Simulation summary

We ran HSE06 on silver copper tin telluride (Ag₂CuSnTe₄) [I4̄2m, #121] and found that its density of states within about 0.4 eV of the Fermi energy is 0.399 states/eV per atom.

When titanium niobium sulfide (TiNb₃S₆) [P6₃22, #182] is calculated with r²SCAN (remark: doubtful: the run may have ended in a false, metastable or unconverged electronic or spin state), the density of states within about 0.4 eV of the Fermi energy is 0.298 states/eV per atom and the spin polarisation of the electronic states near the Fermi level is 82.55 %.

We ran rVV10 on Sc substituting for Nb (ScNb) (site 2 of 2) in niobium selenide (NbSe₂) [P6₃/mmc, #194] (1-in-12 replacement) and found that its density of states within about 0.4 eV of the Fermi energy is 0.625 states/eV per atom.

When Mg substituting for Zn (MgZn) (site 3 of 3) in SrCa₂Zn₉ intermetallic [C2/m, #12] (1-in-27 replacement) is calculated with BLYP, the density of states within about 0.4 eV of the Fermi energy is 0.438 states/eV per atom.

We ran optB88-vdW on P substituting for Te (PTe) in lanthanum yttrium bismuth telluride (LaYBiTe) [R3m, #160] (1-in-7 replacement) and found that its density of states within about 0.4 eV of the Fermi energy is 0.461 states/eV per atom.

When Pt substituting for Pd in YPdAu4 [R3m] (25% Pt) is calculated with HSE06, the density of states within about 0.4 eV of the Fermi energy is 0.363 states/eV per atom.

We ran PBEsol on magnesium palladium platinum boride (Mg₂Pd₄Pt₂B) [I4/mmm, #139] and found that its density of states within about 0.4 eV of the Fermi energy is 0.509 states/eV per atom and its energy of mixing ΔE_mix (reference states: Mg₂Pt₆B and Mg₂Pd₆B, both in space group Fm3̄m) is -12.46 meV/atom.

When neutral antisite C on the Ga sublattice (CGa) in titanium gallium carbide (Ti₂GaC) [R3̄m, #166] (64 atoms/cell) is calculated with r2SCAN+SOC, the density of states within about 0.4 eV of the Fermi energy is 0.382 states/eV per atom.

When Cd substituting for Au (CdAu) in PdAuSn intermetallic [I4mm, #107] (1-in-9 replacement) is calculated with HSE06, the density of states within about 0.4 eV of the Fermi energy is 0.298 states/eV per atom.

We ran LDA (VWN) on ScTiCu₄Al₂ intermetallic [P4/mmm, #123] and found that its density of states within about 0.4 eV of the Fermi energy is 0.333 states/eV per atom.

We ran rVV10 on zirconium iron silicide (ZrFe₄Si₂) [P4₂/mnm, #136] and found that its density of states within about 0.4 eV of the Fermi energy is 0.915 states/eV per atom, its spin polarisation of the electronic states near the Fermi level is -5.07 % and its largest local magnetic moment (spin contribution) is 0.810 Bohr magnetons.

When Sr₂Pt₄Ga₃Sn intermetallic [P4̄m2, #115] is calculated with PBEsol, the density of states within about 0.4 eV of the Fermi energy is 0.497 states/eV per atom.